First-principles data

intermetallic Nb<sub>8</sub>Ti (I4/mmm, No. 139) (-3.6% isotropic strain within the (100) plane) was studied in r²SCAN, where its unit-cell edge length c equals 3.179 Å, its mass density equals 8.422 g/cm³, its mean NN distance equals 2.817 Å, its minimum distance from Ti to its nearest neighbors equals 2.827 Å, its distance from titanium to the furthest atom in its first coordination sphere equals 2.827 Å and its ε<sub>zz</sub> (z normal to the (100) plane) equals 4.206 %. Within mTASK, the scandium aluminum gallium nitride ScAl<sub>2</sub>Ga<sub>2</sub>N<sub>5</sub> (I-4m2, No. 119) (-0.5% isotropic strain within the (001) plane) is found to have a calculated minimum direct band gap of 3.729 eV.